First-principles data

ordered Mg0.5Hg0.5O [R-3m, No. 166]
functional: DFT (r2SCAN)
K0: 107 GPa

ThNi2Si2 [P4/nmm]
functional: DFT (r2SCAN)
K0: 162 GPa

SrPdCu [Imma]
functional: DFT (r2SCAN)
K0: 75 GPa

Th6Mn23-type Lu6Fe23 [Fm-3m]
functional: r²SCAN+rVV10
K0: 133 GPa

ordered W0.75Mo0.25S2 [P-6m2, No. 187]
functional: r²SCAN+D4
K0: 57 GPa

Y5Te7 [C2/m, No. 12]
functional: r²SCAN+rVV10
K0: 55 GPa

Hf15AgGe16 [Cm, No. 8]
functional: DFT (r2SCAN)
K0: 131 GPa

Hg8Cd7PtTe8Se8 [P1, No. 1]
functional: r²SCAN+rVV10
K0: 38 GPa

Sc5Sb4Se [Immm, No. 71]
functional: DFT (r2SCAN)
K0: 73 GPa

Cu2NiMn3O8 [R-3m, No. 166]
functional: DFT (r2SCAN)
K0: 177 GPa

tetragonal lanthanum fluoride selenide
functional: DFT (r2SCAN)
K0: 88 GPa

Gd16Bi15PO48 [R3]
functional: DFT (r2SCAN)
K0: 65 GPa

ZrGe2O6 [C2/c, No. 15]
functional: DFT (r2SCAN)
K0: 86 GPa

FeAl4 [Im-3m, No. 229]
functional: DFT (r2SCAN)
K0: 92 GPa

YRhIn2 [Cmcm]
functional: DFT (r2SCAN)
K0: 96 GPa

Sc2OsZn [Fm-3m, No. 225]
functional: DFT (r2SCAN)
K0: 129 GPa